Q: What does r2SCAN-D4//ωB97X-D3(BJ) give for the gas-phase dissociative ionization e⁻ + SbMe2(OiPr) → SbMe(OiPr) + CH3⁺ + 2 e⁻ (remark: not checked against measurements)?
A: The thermochemical threshold E_th(0 K) is 12.44 eV.

Q: What does DD-PBE0 on HSE06 geometries give for Br on O's site in bixbyite In2O3 (Ia-3) (charge +2, spin 1/2, about C1 symmetry, nucleus: In with 6 O at 2.13 to 2.28 Å, 2.28 Å from the atom with the most spin) (remark: the isotropic part lacks core polarization)?
A: The isotropic hyperfine coupling constant a_iso for ¹¹⁵In is -55.9 MHz and the b(¹¹⁵In) (A∥ = a + 2b) is -1.88 MHz.

Q: What does optB88-vdW//rev-vdW-DF2 give for Co/Si-terminated CoSi₂(110) with adsorbed CoI₂ (remark: the same calculation in rev-vdW-DF2 missed its lab check on binding energies)?
A: The harmonic Gibbs free energy of adsorption at 10 Pa and 200 °C is -2.46 eV, the harmonic Gibbs free energy of adsorption at 10 Pa and 300 °C is -2.18 eV and the harmonic Gibbs free energy of adsorption at 10 Pa and 400 °C is -1.91 eV.

Q: What does r2SCAN give for an In atom (with a share of the trapped electrons; neighbours O at 2.08, 2.18, 2.21 and 2.23 Å; nearest metal In at 2.99 Å; 1.88 Å from the defect) at an O vacancy with one H 4.0 Å away (charge -1; as H on metal; the missing O was bonded to 4 In; the metals nearest to the vacant site are In at 1.7 Å, In at 1.9 Å, In at 2.0 Å, Zn at 3.7 Å and Ga at 3.8 Å) in amorphous 4:1:1 indium-gallium-zinc oxide (remark: a learned potential made the glass; metals trap two of the electrons, and in HSE06 such forms are almost never as stable as charge +1)?
A: The excess s-electron population in the atomic sphere over that of the same atom in the absence of the defect is 0.07.

Q: What does HSE06 give for a Si atom (bonded to 3 Si at 2.34 to 2.36 Å; 2.4 Å from the defect's centre; 7.2 Å into the Si0.75Ge0.25 from the Si0.75Ge0.25/SiO2 interface at the channel's lower face) at a Si vacancy (charge 0; spin moment 2 μB; 7.3 Å into the Si0.75Ge0.25 from the Si0.75Ge0.25/SiO2 interface at the channel's upper face) in a stack of HfO2/SiO2 on Si0.75Ge0.25(001) strained to Si (remark: one small model of the interface; the alloy is an ordered stand-in)?
A: The ground-state Si partial charge from intrinsic atomic orbitals is -0.04 e.

Q: What does HSE06 on r2SCAN geometries give for an O atom (bonded to 2 Ga and 1 Zn; to 2 Ga and 2 Zn without the defect; 2.97 Å from the defect) at interstitial H (charge -1; as a hydroxyl; nearest metals Zn at 2.5 Å, Zn at 2.6 Å, Ga at 2.7 Å, Zn at 2.7 Å and Ga at 2.7 Å) in gallium zinc oxide (amorphous, 1 Ga per 2 Zn) (remark: such values missed their lab check; a learned potential made the glass; metals trap two of the electrons, and in HSE06 such forms are almost never as stable as charge +1; includes a lasting rearrangement of the glass)?
A: The oxygen-17 quadrupolar coupling C_Q is 4.22 MHz.

Q: What does HSE06 give for the complex formed by a Zr substitutional on Al and a Ge substitutional on Al in AlN (charge -1, spin 1/2, about Cs symmetry, nucleus: Ge with 3 N at 1.98 to 2.00 Å and 1 Zr at 2.60 Å, part of the defect, 2.6 Å from the atom with the most spin) (remark: the isotropic part lacks core polarization)?
A: The germanium-73 hyperfine tensor eigenvalue closest to zero is 60.3 MHz, the ⁷³Ge A-tensor principal component (second largest in magnitude) is 70.0 MHz and the largest-magnitude principal value of the ⁷³Ge hyperfine tensor is 74.2 MHz.

Task: estimate the rev-vdW-DF2//r2SCAN+rVV10 result for the removal of one surface atom as WBr(g) on tungsten (110) surface, bare before adsorption, with 10.6 × 10¹⁴ Br atoms/cm² adsorbed (0.85 nm^2 surface supercell) (remark: not checked against measurements; an upper bound).
Answer: E_removal (easiest site found, any ligands from the surface) 8.30 eV

Task: estimate the RPBE-D3//r2SCAN+rVV10 result for W(CO)₆ adsorbed on the clean GaN(101̄0) surface (adsorbed as the whole molecule, 1.01 per square nanometre) (remark: not checked against measurements; at best metastable, as a reacted form is lower in r2SCAN+rVV10).
Answer: adsorption energy, negative when adsorption is favourable -1.50 eV

Q: What does rev-vdW-DF2 give for subsurface interstitial Cl under the Al-terminated γ-TiAl(110) surface (indices of the four-atom cell, 1.5 Cl atoms/nm², most stable site up to 2.15 Å deep) (remark: this method missed its lab check on pure metals; metastable, as a structure with a displaced host atom lies lower)?
A: The formation energy of absorbed chlorine from HCl(g) with ½ H₂(g) as byproduct (negative means exothermic) is 2.35 eV and the E_rel with respect to Cl_ads is 3.72 eV.

Task: estimate the RPBE ΔSCF on r2SCAN+rVV10 geometries result for a Cl atom (bonded to Nb, and to Rh of the surface; one of 2 alike) of intact adsorbed NbCl5 on bare (111)-oriented rhodium surface (coverage 1.01 × 10¹⁴ cm⁻²) (remark: not checked against measurements; at best metastable, as a reacted form is lower).
Answer: ΔE_B(Cl 2p3/2) + Φ(adsorbate-free surface), relative to the average over 5 Cl bonded to Nb in gaseous NbCl₅ -2.16 eV

Q: What does r2SCAN give for an O atom (bonded to 3 Ga; 2.68 Å from the defect) at an O vacancy (charge +2; the missing O was bonded to 3 Ga; nearest metals Ga at 1.9 Å, Ga at 2.1 Å, Ga at 2.4 Å, Ga at 3.5 Å and Ga at 3.5 Å) in Ga₂O₃ in the amorphous phase (remark: such values missed their lab check; a learned potential made the glass)?
A: The oxygen-17 quadrupolar coupling C_Q is 5.97 MHz and the asymmetry parameter of the nuclear quadrupole interaction is 0.59.

Q: What does ωB97M-V/SMD//B3LYP-D4 give for the first intermediate in the aqueous cleavage of the Si-O bond of Si(OH)F2-OH by HF2⁻ with NH4⁺ (3 further explicit waters, etchant at 1 mol/L, its parts already together, associative path; at this point: adduct)?
A: The Wiberg bond index of the Si–O bond to the leaving group is 0.68, the IAO charge on the central Si atom is 2.01 e and the IAO-derived partial atomic charge on the O being displaced is -0.89 e.

Q: What does r2SCAN give for W substituting for Ga near the a-Al₂O₃/a-InGa₃Zn₂O₈ interface (interface 1, depth 0.6 Å into a-InGa₃Zn₂O₈, 4 oxygen neighbors) (remark: one site in one model; one charge is only metastable; the glass itself may hold the carrier; includes a wider rearrangement of the stack; a lower state of another sort isn't counted; not converged with the cell's size)?
A: The trap energy E_T − E_V for the +3/+2 transition, with respect to the a-InGa₃Zn₂O₈ valence band is 2.66 eV and the trap energy E_T − E_V for the +3/+1 transition, with respect to the a-InGa₃Zn₂O₈ valence band is 2.42 eV.

Q: What does optB88-vdW on rev-vdW-DF2 geometries give for an ordered monolayer of the amine C6H7N (R-NH2 → RNH2*, R = phenyl) on bare (111)-oriented gold surface (remark: not checked against measurements; without the herringbone reconstruction; a small difference, which magnifies errors; at one density or more, no molecule is bonded to the surface; at one density or more, not every molecule is bonded to the surface)?
A: The differential reaction energy per molecule from 3.92 to 4.58 molecules/nm² (negative = favorable) is -0.4 eV.

Q: What does LAK on r2SCAN geometries give for an O atom (bonded to 2 In and 1 Zn; 2.95 Å from the defect) at an O vacancy holding two H (charge +2; as one H on metal and a hydroxyl; the missing O was bonded to 2 In and 1 Ga; nearest metals Ga at 1.8 Å, In at 2.3 Å, In at 2.4 Å, Zn at 3.4 Å and Zn at 3.7 Å) in amorphous 5:1:6 indium-gallium-zinc oxide (remark: such values missed their lab check; a learned potential made the glass; the sign means little, as η is near 1)?
A: The oxygen-17 quadrupolar coupling C_Q is 4.31 MHz.

Task: estimate the HSE06//r2SCAN+rVV10 result for the removal of one surface atom as SiF3(g) on Si(111) terminated with 1 ML F (one per top Si atom) and carrying an extra 3.5 F/nm² (1.15 nm^2 surface supercell) (remark: not checked against measurements; a rebuilt layer, which a real surface needn't reach; an upper bound).
Answer: E_removal (easiest site found, any ligands from the surface) 2.93 eV

Q: What does one-shot HSE06 on r2SCAN+rVV10 orbitals and geometries give for an unsupported (110) slab of rutile SnO₂ (space group P42/mnm) containing 6 cation layers (2×1 cell, bare, 2 In_Sn + 1 V_O per 43 Å² cell, dopants in the second cation layer) (remark: not checked against measurements; the k-mesh can miss a band edge)?
A: The E_vac − E_VBM at the surface closest to the dopants is 8.61 eV, the IE (face away from the dopants) is 8.64 eV, the E_EA at the dopant-side face is 6.42 eV, the χ (surface far from the dopants) is 6.45 eV and the calculated bandgap energy (counting any surface states) is 2.19 eV.

Q: What does binary-encounter-Bethe (BEB) theory on G0W0 levels//ωB97X-D3(BJ) give for gaseous ZnCl(hfac) (name: chloro(hexafluoroacetylacetonato)zinc) (remark: not checked against measurements)?
A: The 12 eV total electron ionisation (EI) cross-section is 0.212 Å², the 15 eV total electron ionisation (EI) cross-section is 1.41 Å², the 20 eV total electron ionisation (EI) cross-section is 4.59 Å², the 30 eV total electron ionisation (EI) cross-section is 11.3 Å², the 50 eV total electron ionisation (EI) cross-section is 18.8 Å² and the 70 eV total electron ionisation (EI) cross-section is 21.7 Å².

Q: What does DD-PBE0 on HSE06 geometries give for the complex formed by a Si substitutional on Hf and a N substitutional on O in ordered Hf₀.₅Zr₀.₅O₂ (#7) (polar orthorhombic phase, Hf and Zr in alternate (001) planes, charge +2, spin 1/2, on the O site with 2 Hf and 2 Zr at a mean 2.19 Å, about C1 symmetry, nucleus: O with 1 Hf at 2.07 Å and 2 Zr at 2.11 to 2.18 Å, 2.51 Å from the atom with the most spin)?
A: The Fermi contact hyperfine coupling a_iso of ¹⁷O is -25.4 MHz, the A_dip(¹⁷O) (A∥ = A_iso + 2A_dip) is -10.1 MHz, the ¹⁷O quadrupole coupling constant is 1.06 MHz and the net spin within the atom's Voronoi cell is 0.059 electrons.

Task: estimate the ωB97M-V/SMD//B3LYP-D4 result for TS3 of OH⁻ attack on the Si-Si bond of the silicon cluster model Si(OH)₃-SiH₂SiH₃ in aqueous solution (3 further explicit waters, etchant at 1 mol/L, associative path; at this point: H transfer).
Answer: IAO charge on the central Si atom 1.91 e and IAO-derived partial atomic charge on the Si being displaced -0.11 e

Q: What does r2SCAN+rVV10 give for tetragonal (P42/nmc) Hf0.5Zr0.5O2 with Mg on 6.25% of the cation sites and compensating vacancies on 3.12% of the O sites (clamped to the polar phase's (111) plane at -2% biaxial strain, in its own lowest orientation, one quasi-random Hf15Zr15Mg2O62 cell) (remark: the tetragonal cell is distorted, and is tetragonal only on average)?
A: The O effective coordination number is 3.4 and the average length of bonds to O is 2.135 Å.

Task: estimate the r2SCAN with HSE06 band edges result for a B interstitial defect in m-HfO₂ (remark: a lower state may be missing; the host's gap may be too narrow).
Answer: (3−/−) level relative to the valence band maximum 4.82 eV and (3−/−) level's depth below the conduction band minimum 0.86 eV

Task: estimate the PBEsol ΔSCF on r2SCAN+rVV10 geometries result for a surface In atom (bonded to 3 As, and to Cl of the adsorbate; 0.5 Å below the adsorbate-free surface's top heavy atom) beside intact adsorbed HfCl4 on bare In₀.₅Ga₀.₅As(110) surface (coverage 0.69 × 10¹⁴ cm⁻²) (remark: its lab check passed, but had no case like this; the alloy is an ordered stand-in; its calibration, in a metal, may not carry over).
Answer: E_B(In 3d5/2) (adsorbate-free surface E_vac = 0, calibrated to one experimental line) 449.13 eV